Simulation summary

| Crystal | Space group | System | Functional | Result |
|---|---|---|---|---|
| Zr4In2AlGa | Cmmm | 2 + 2 superlattice | DFT-r2SCAN | V/N 20.5 Å³/atom |
| monoclinic O₂PbSn | Pm | (1,1) superlattice | rev-vdW-DF2 | computed band gap Eg 1.53 eV |